Calculated properties

PBE gives SnSiGe$_2$ [C2/m] (-2% equibiaxial strain in (001)) a maximum distance from Ge to its first-shell neighbors of 2.675 Å and a relative change in the (001) interplanar spacing of 1.382 %.
PBEsol gives Si$_8$C$_7$Ge [Pm] (-1.5% strain applied along the [010] axis) a maximum distance from Ge to its first-shell neighbors of 2.240 Å and a mean transverse normal strain of 0.262 %.
PBEsol gives SiGe [Cm] (under 1.5 GPa pressure) a maximum distance from Ge to its first-shell neighbors of 2.444 Å and a dilatation ΔV/V of -1.744 %.
r2SCAN gives Pt2GeSi [Pmma] a maximum distance from Ge to its first-shell neighbors of 2.593 Å.
PBEsol gives Al$_4$Y$_4$Ge$_3$Si [Amm2] (+3% equibiaxial strain in (001)) a maximum distance from Ge to its first-shell neighbors of 3.099 Å and a relative change in the (001) interplanar spacing of -1.815 %.
PBE predicts that PdNi3Ge2Si2 [Pm] (+2% biaxial strain in the (001) plane) has a maximum distance from Ge to its first-shell neighbors of 2.821 Å and a relative change in the (001) interplanar spacing of -2.345 %.
r2SCAN predicts that PdNiGe2 [Pmc21] has a maximum distance from Ge to its first-shell neighbors of 2.891 Å.
r2SCAN gives W3MoGeSi7 [Amm2] (-3% biaxial strain in the (010) plane) a maximum distance from Ge to its first-shell neighbors of 2.632 Å and a relative change in the (010) interplanar spacing of 1.564 %.
PBEsol predicts that GeSi2N4 [P21/m] (+3% biaxial strain in the (001) plane) has a maximum distance from Ge to its first-shell neighbors of 1.874 Å and a relative change in the (001) interplanar spacing of -2.268 %.
PBE gives TiHfGeSi$_3$ [C2] (-2.4% equibiaxial strain in (010)) a maximum distance from Ge to its first-shell neighbors of 3.326 Å and a relative change in the (010) interplanar spacing of 0.722 %.
r2SCAN gives LuGe$_2$ [Cmmm] a maximum distance from Ge to its first-shell neighbors of 2.965 Å.
PBEsol predicts that Ni$_2$Pd$_2$GeSi$_3$ [Pm] (-0.75% equibiaxial strain in (001)) has a maximum distance from Ge to its first-shell neighbors of 2.526 Å and a relative change in the (001) interplanar spacing of 0.893 %.
PBE predicts that TaTiSiGe [Pmmm] (+1% strain applied along the [100] axis) has a maximum distance from Ge to its first-shell neighbors of 3.023 Å and a mean transverse normal strain of -0.343 %.
PBEsol gives RuNi3Ge2Si2 [Pm] (-3% biaxial strain in the (001) plane) a maximum distance from Ge to its first-shell neighbors of 2.643 Å and a relative change in the (001) interplanar spacing of 3.057 %.
PBEsol gives Si5GeN8 [Pm] (-0.8% biaxial strain in the (100) plane) a maximum distance from Ge to its first-shell neighbors of 1.832 Å and a relative change in the (100) interplanar spacing of 0.606 %.
PBE predicts that SnGeHf2O8 [Cmm2] (at 2 GPa) has a maximum distance from Ge to its first-shell neighbors of 1.947 Å and a dilatation ΔV/V of -0.982 %.
PBEsol gives GeSi$_3$O$_8$ [C2/m] (-0.5% equibiaxial strain in (100)) a maximum distance from Ge to its first-shell neighbors of 1.897 Å and a relative change in the (100) interplanar spacing of 0.514 %.